First-principles data

rev-vdW-DF2 predicts that an ordered monolayer of the carboxylic acid C13H10O2 (R-COOH → RCOO* + ½ H2, R = biphenyl-4-yl) on pristine Ru(0001) (coverage 3.17 molecules nm⁻², 1 per surface cell) has a mean molecule–substrate bond count of 2 per molecule and an average O–Ru bond length (molecule–surface) of 2.08 Å. rev-vdW-DF2 predicts that an ordered monolayer of the thiol C6H6S (R-SH → RS* + H*, R = phenyl, H* on a surface anion) on bare monoclinic HfO2(001) substrate (coverage 3.79 molecules nm⁻², 2 per surface cell) has a mean molecule–substrate bond count of 2 per molecule and an average S–Hf bond length (molecule–surface) of 2.82 Å.